Calculations on hydrolytic cleavage of the gallium–phosphorus bond of the GaP model compound Ga(OH)2(H2O)-PH2 by H2O in an aqueous medium (model with 2 extra explicit waters, bond hydrolysis in pure water) with ωB97M-V/SMD//B3LYP-D4 (remark: this method missed its lab check; includes the metal's uptake of water; the metal may hold too few waters) yield an electronic energy of the intermediate relative to the separated reactants (with the bond whole and no new group other than water on the metal) of -39.7 kJ/mol.